Computed values

When the reaction S-S + NH3 → S-NH2 + H-S of one molecule with one S-S bond in amorphous GeS2 (at one 2.05 Å bond picked for a low transition state and for a low product, with the attacked S bonded to 1 S and 1 Ge, and the leaving S to 1 S and 1 Ge at an angle of 104° to the bond, before the molecule comes) is calculated with r2SCAN+rVV10 (remark: a learned potential made the glass), the attacked-S Bader charge is -0.31 e and the Bader charge q(S) of the leaving atom is -0.31 e.